DFT results

We ran r2SCAN on the (11-1) surface of Ag2Al2Te3Se (C2) and found that its surface energy σ is 0.3 J/m2.
When alpha-Zn3V2O8 is calculated with AMSET (on r2SCAN's bands), the electron mobility in the photodiode is 3.5 cm²/(V s) and the hole mobility in the photodiode is 6.8 cm²/(V s).
We ran PBEsol on Sr7In3N2 (Cmmm, #65) and found that its magnetic moment is 0.0 μB per atom.
When LiSr3RuO6 (R-3c) is calculated with r2SCAN, the largest atomic magnetic moment is 1.57 μ_B, the saturation magnetization is 0.00 T and the magnetic energy difference ΔE = E_other − E_FM (lowest-energy other order) is -28 meV per magnetic atom.
We ran Meep, on r2SCAN+U with the gap of HSE06 on Ba2CuUO6 (I4/m) and found that its 193 nm extinction ratio as a wire-grid polarizer is 21.9 dB and its TM transmittance of the wire-grid polarizer at 193 nm is 34 %.
When AgAlSnSe4 (I-4) is calculated with r2SCAN, the compression modulus is 32 GPa.
We ran r2SCAN on Ag2CdIn (Pmm2) and found that its intermediate-to-maximum principal plasma frequency ratio is 0.98, its α_sol (flat surface) is 22 %, its daylight transmittance at a film thickness of 10 nm is 20 %, its plasmonic FOM (−Re ε/Im ε) at 633 nm is 0.96, its reflectivity at 633 nm is 76 % and its variation of reflectance R with polarisation at 633 nm is 9 points.
When Ti3Al2 (R-3m, #166) is calculated with r2SCAN, the V/N is 16 A^3/atom.
We ran r2SCAN on the (001) face of AgAl3P2Te2 (P-4m2, #115) and found that its valence band maximum below the vacuum level is 4.1 eV.
We ran r2SCAN on La5Pt2Al3 (Cmcm, #63) and found that its lowest principal value of ρ_e-ph at 300 K from the r2SCAN functional is 172.86 μΩ-cm.
We ran r2SCAN on ScAgIn2 (P4/mmm, #123) and found that its magnetic moment is 0.0 μB per atom.
When B19 MoIr (Pmma, #51) is calculated with G₀W₀@r2SCAN, the hot-electron lifetime at 2 eV (G0W0) is 10.7 fs, the single-shot GW inelastic MFP of excited electrons at 2 eV is 4.2 nm, the single-shot GW inelastic MFP of excited electrons at 5 eV is 1.7 nm, the hot-hole lifetime at 2 eV (G0W0) is 7.3 fs and the hot-hole inelastic mean free path λ_h at 2 eV from one-shot GW is 2.7 nm.
We ran r2SCAN on the (111) face of Cs2InAlF6 (Fm-3m, #225) and found that its surface energy σ is 0.2 J/m2.
We ran r2SCAN+rVV10 on La3AgSnSe7 (P6_3, #173) and found that its theoretical bandgap energy is 1.7 eV.
We ran G₀W₀@HSE06 with spin-orbit coupling on chalcopyrite CdSnAs2 and found that its E_inv (G0W0, negative for inverted bands) is 0.22 eV and its class margin from G₀W₀ quasiparticle energies is 0.22 eV.
When AgCuHgGeSe4 (I-4, #82) is calculated with r2SCAN+rVV10, the V/N is 24 A^3/atom.